Calculations on Li3PrSb2 (space group P-3m1) with DFT-r2SCAN yield an average volume per atom of 22.7 Å³/atom.

With r2SCAN+D4, we obtain for GaNH2 (space group P-3m1) an E_form of -0.32 eV/atom.

With r2SCAN+rVV10, averaged at 300 K, we obtain for β-Ga2Se3 (space group Cc, No. 9) an average effective mass of holes of 0.67 m_0.

With DFT-HSE06, we obtain for hexagonal KLiBeF4 (space group P6_3, No. 173) a theoretical E_gap of 9.29 eV.

With DD-RSH-CAM with spin-orbit coupling, we obtain for triclinic ICl3 (space group P-1, No. 2) a theoretical Eg^dir − Eg (DD-RSH-CAM) of 0.11 eV.

With DFT-r2SCAN, we obtain for orthorhombic Na2(BF4)(BH4) (space group Amm2, No. 38) a magnetization M of 0.00 μB per atom.

With DFT-r2SCAN, we obtain for rhombohedral NaLuO2 (space group R-3m, No. 166) (temperature: 300) a r2SCAN-BTE phonon thermal conductivity at 300 K, maximised over all directions of 13.82 W/m-K, a worst-direction phonon thermal conductivity kph at 300 K (Boltzmann transport, r2SCAN) of 5.08 W/m-K, an anisotropy factor κ_lat(max)/κ_lat(min) at T = 300 K from the BTE with the r2SCAN meta-GGA of 2.72, an isotopically pure average lattice thermal conductivity at 300 K (r2SCAN, BTE) of 10.91 W/m-K, an average frequency-normalised phonon linewidth at 300 K (Boltzmann transport, r2SCAN) of 2.4 % and a fraction of the phonon thermal conductivity carried by interband tunneling at 300 K (r2SCAN BTE) of 2 %.

With DFT-PBE, we obtain for LiNiSi (space group P-3m1) a ρ of 4.54 g/cm³, an energy relative to competing phases of -4 meV per atom, an E_coh of 4.07 eV/atom and a density of states at the Fermi energy of 0.34 per eV per atom.